Computed values

Crystal  Space group  Method  Result
Li5OBr3  Imm2  PBE  density ρ 2.91 g/cm^3; E_hull (compound itself excluded from the hull) 32 meV per atom; cohesive energy 3.33 eV per atom
BaKAs  #194  r2SCAN+rVV10  density ρ 4.18 g/cm^3; E_hull (compound itself excluded from the hull) 163 meV per atom; cohesive energy 2.92 eV per atom
RuTiAs  #189  r2SCAN  density ρ 8.31 g/cm^3; cohesive energy 5.39 eV per atom; total density of states (TDOS) at EF 0.95 per eV per atom
Cu3Te2  R-3m  rev-vdW-DF2  density ρ 7.48 g/cm^3; E_hull (compound itself excluded from the hull) 19 meV per atom; total density of states (TDOS) at EF 0.49 per eV per atom